Simulation summary

Task: estimate the r2SCAN + spin-orbit coupling result for MoFe2 (Fd-3m).
Answer: orbital moment of Mo for a-axis magnetisation -0.011 Bohr magnetons and orbital moment of Fe for a-axis magnetisation 0.041 Bohr magnetons

Task: estimate the r2SCAN+U result for MoCrO4 (C2/c, no. 15).
Answer: Weiss temperature 35 K

Q: What does r2SCAN+rVV10 give for Ga2CdSe2S2 (C2, no. 5)?
A: The hole mass along an axis tilted 5° from [10−1] is 0.60 m_0, the effective mass of holes in the b direction is 0.96 m_0 and the hole mass along an axis tilted 21° from [101] is 1.4 m_0.

Task: estimate the r2SCAN+U result for Cr3Ni3Li4Te2O16 (Cm, no. 8).
Answer: magnetic polarization J 0.059 T and electron spin polarisation at εF -10 %

Q: What does r2SCAN meta-GGA give for PbRb4O4 (P-1, no. 2)?
A: The elastic stiffness constant C11 is 55.2 GPa, the elastic stiffness constant C12 is 23.0 GPa, the elastic stiffness constant C13 is 23.3 GPa, the elastic stiffness constant C22 is 49.9 GPa, the elastic stiffness constant C23 is 27.3 GPa and the elastic stiffness constant C33 is 42.4 GPa.

Q: What does r2SCAN meta-GGA give for Hf2CrTl2S6 (C2/m, no. 12)?
A: The distance to the convex hull is 12 meV atom⁻¹, the cohesive energy per atom is 4.76 eV atom⁻¹, the calculated density is 6.26 g/cc and the spin-orbit-corrected formation energy per atom is -1.267 eV atom⁻¹.

Q: What does r2SCAN meta-GGA give for strontium zinc tantalate (P-3m1, no. 164)?
A: The ∂Eg/∂p is -20.7 meV/GPa, the computed bandgap volume deformation potential αV is 3.35 eV and the hydrostatic bulk modulus is 162 GPa.

Q: What does HSE06 hybrid DFT give for C13H12ClN3O3S (P-1, no. 2)?
A: The computed smallest direct gap is 4.18 eV and the computed band-gap energy (incl. SOC) is 4.17 eV.

Task: estimate the r2SCAN+rVV10 result for BiGaIn (P21/m, no. 11).
Answer: unscreened free-carrier plasma energy ħω_p 7.35 eV, lowest principal unscreened plasma frequency 6.71 eV, ħω of the lowest plasmon 12.70 eV, localised surface plasmon Q factor (−ε1/ε2) for 633 nm light 1.1, total solar absorptance of an opaque surface 17 % and T_vis of a 10 nm film 11 %

Q: What does r2SCAN meta-GGA give for Mg6ZnGa5 (Cmmm)?
A: The ε′(633 nm) is -13 and the imaginary permittivity ε″ at 633 nm is 13.

Task: estimate the r2SCAN meta-GGA result for HfZrIrCu (F-43m).
Answer: CIE 1976 lightness 72, CIELAB a* 5, color parameter b* 18 and C* 18

Task: estimate the r2SCAN+rVV10 result for GaPb2CsCl8 (P-1, no. 2).
Answer: mean net atomic charge of Cs from Bader analysis 0.89 e, mean net atomic charge of Pb from Bader analysis 1.34 e, mean net atomic charge of Ga from Bader analysis 1.69 e and mean net atomic charge of Cl from Bader analysis -0.66 e

Q: What does r2SCAN meta-GGA give for CuAsS2 (R-3, no. 148)?
A: The 3d orbital population per Cu atom (occupied states) is 9.7, the normalized first moment of the occupied Cu 3d projected density of states about the VBM is -1.97 eV, the 4s orbital population per As atom (occupied states) is 1.8, the normalized first moment of the occupied As 4s projected density of states about the VBM is -10.99 eV, the 4p orbital population per As atom (occupied states) is 2.8 and the 3p orbital population per S atom (occupied states) is 4.6.

Q: What does r2SCAN meta-GGA give for Np3PaNa3S8 (R-3m, no. 166)?
A: The magnetic moment at the Pa site is 0.96 Bohr magnetons and the magnetic moment at the Np site is 3.65 Bohr magnetons.

Q: What does r2SCAN meta-GGA give for Pd4FeMn (Cmmm, no. 65)?
A: The 3d orbital population per Mn atom (occupied states) is 5.4, the centre of gravity of the occupied Mn 3d states with respect to the Fermi energy is -3.32 eV, the 3d orbital population per Fe atom (occupied states) is 6.4, the centre of gravity of the occupied Fe 3d states with respect to the Fermi energy is -4.09 eV, the 4d orbital population per Pd atom (occupied states) is 9.4 and the centre of gravity of the occupied Pd 4d states with respect to the Fermi energy is -2.99 eV.

Task: estimate the r2SCAN meta-GGA result for In2MgBa2 (C2/m, no. 12).
Answer: plasma energy ħω_p 2.18 eV, rms electron group velocity at EF 3.17 ×10⁵ m/s, ρλ 34.6 ×10⁻¹⁶ Ω m², smallest intraband plasma frequency 1.81 eV, maximum plasma frequency 2.58 eV and figure of merit ρλ along the optimal transport axis 25.4 ×10⁻¹⁶ Ω m²